Simulation summary

Compound  Symmetry  System  Theory  Calculated E_g (direct) [eV]
MgO8Zn7  Pm, no. 6  uniaxial strain ∥ [001]: -1.5%  GGA-PBE  0.993